First-principles data

Compound, System, Functional, Remark, Isotropic ⁶⁷Zn hyperfine coupling [MHz], Principal ⁶⁷Zn hyperfine value (smallest in size) [MHz], Principal ⁶⁷Zn hyperfine value (middle in size) [MHz], Principal ⁶⁷Zn hyperfine value (largest in size) [MHz]
amorphous In-Ga-Zn oxide (In:Ga:Zn = 1:1:4), "Zn atom (neighbours O at 1.99, 2.00, 2.07 and 2.16 Å; H at 1.87 Å; nearest metal Zn at 2.99 Å; 1.87 Å from the defect) at an O vacancy holding two H (charge +1; as two H on metals; the missing O was bonded to 2 In and 2 Zn; nearest metals Zn at 2.0 Å, In at 2.0 Å, Zn at 2.2 Å, In at 2.9 Å and Ga at 3.0 Å)", LAK on r2SCAN geometries, a learned potential made the glass; the structure isn't a minimum in HSE06; the isotropic part lacks core polarization; this form is never the stable one in HSE06, -16.1, -4.8, -18.1, -25.2
amorphous InGaZnO_x (In/Ga/Zn molar ratio 1/1/2), "Zn atom (neighbours O at 1.98, 1.98, 2.00 and 2.27 Å; nearest metal Ga at 2.83 Å; 2.04 Å from the defect) at an O vacancy (charge +1; the missing O was bonded to 1 In and 2 Zn; nearest metals Zn at 2.0 Å, Zn at 2.3 Å, In at 2.3 Å, Ga at 3.3 Å and Ga at 3.5 Å)", DFT (r2SCAN), not checked against measurements; a learned potential made the glass; it may ionize in a larger cell; the isotropic part lacks core polarization; this form is never the stable one in HSE06, 65.5, 63.8, 64.7, 68.0
amorphous InGaZnO_x (In/Ga/Zn molar ratio 1/3/6), "Zn atom (neighbours O at 1.90, 1.92, 1.94 and 2.02 Å; nearest metal Zn at 3.04 Å; 2.38 Å from the defect) at an O vacancy (charge +1; the missing O was bonded to 1 Ga and 3 Zn; nearest metals Zn at 1.8 Å, Ga at 1.8 Å, Zn at 2.4 Å, Zn at 2.7 Å and Zn at 3.3 Å)", DFT (r2SCAN), not checked against measurements; a learned potential made the glass; the isotropic part lacks core polarization; this form is never the stable one in HSE06, -7.9, -6.3, -7.7, -9.6
a-InGaZnO4 cooled at a rate of 270 × 10¹² K/s, "Zn atom (neighbours O at 1.94, 1.95, 2.05, 2.18 and 2.36 Å; nearest metal Zn at 2.74 Å; 4.52 Å from the defect) at interstitial H (charge 0; as H on metal; nearest metals Zn at 1.7 Å, Zn at 1.7 Å, Zn at 2.6 Å, Zn at 2.7 Å and Zn at 3.0 Å)", HSE06 on r2SCAN geometries, a learned potential made the glass; the isotropic part lacks core polarization; this form is never the stable one in HSE06, -13.4, -9.3, -14.0, -16.9